bare Mo(110), surface Mo atom (bonded to 10 Mo, and to B and Cl of the adsorbate; 0.1 Å above the adsorbate-free surface's top heavy atom; one of 2 alike) beside reacted BCl3 (split into BCl (on Mo) and 2 × Cl (on Mo)), coverage 0.89 per nm²
functional: PBEsol ΔSCF on r2SCAN+rVV10 geometries
remark: its lab check passed, but had no case like this; other products may be lower
core-level Mo 3d5/2 binding energy (from the Fermi level, calibrated to one measured line): 227.72 eV
core-level Mo 3d5/2 binding-energy shift (relative to the substrate's own line): -0.18 eV